First-principles data

When Ca5ZnO6 (C2) is calculated with r2SCAN+rVV10, the calculated band-gap energy is 3.91 eV.
We ran DD-r2SCANH with spin-orbit coupling on orthorhombic Sb3AsS6 (Pmc21, No. 26) and found that its calculated band-gap energy is 1.42 eV.